| Crystal | Symmetry | Functional | Average volume per atom [Å^3/atom] |
|---|---|---|---|
| InPd₃ | P6₃/mmc, no. 194 | r²SCAN | 16.0 |
| CsIBr | Cm | HSE | 55.3 |
| Sc3PdAl3Si2 | P-62m | r²SCAN+D3(BJ) | 16.8 |
| HfSrPbS₄ | Cmmm, no. 65 | PET-OMat-S (machine-learned potential) | 26.0 |